zincite (ZnO), S-Na pair (SO–NaZn), charge 0, spin 1/2, about C3v symmetry by r2SCAN on HSE06 geometries (remark: this charge is never the stable one) => net spin on all the Na atoms 0.01 electrons, net spin on all the O atoms 0.50 electrons, net spin on all the S atoms 0.39 electrons, net spin on all the Zn atoms 0.10 electrons